[transition-state theory on optB88-vdW//r2SCAN+rVV10 (no better than guessing on published processes)] Cu(111) (bare) versus SiOCH, represented by methylated amorphous SiO2 with 2.8 Si–CH3 and 1.4 OH per nm², initial uptake of tricarbonyl(1,3-cyclohexadiene)ruthenium after the inhibitor (dimethylamino)trimethylsilane (100 Pa; a full layer wherever it stays), 10 Pa precursor partial pressure (remark: r2SCAN+rVV10 missed its lab check on sticking probabilities; first steps on ideal surfaces, not a film's selectivity; one patch of a glass that a learned potential made; the limits are for a further step that takes 1 s or no time; the slab may have a lower form; this approach missed its lab check on selectivity; uptake on SiOCH may be too low): lower bound on the uptake rate on Cu(111) relative to that on SiOCH at 150 °C, as log10 = 13.8, lower bound on the uptake rate on Cu(111) relative to that on SiOCH at 250 °C, as log10 = 9.0, lower bound on the uptake rate on Cu(111) relative to that on SiOCH at 350 °C, as log10 = 5.7, upper limit of the log10 uptake-rate ratio Cu(111)/SiOCH at 150 °C = 44.5, upper limit of the log10 uptake-rate ratio Cu(111)/SiOCH at 250 °C = 37.2, upper limit of the log10 uptake-rate ratio Cu(111)/SiOCH at 350 °C = 32.2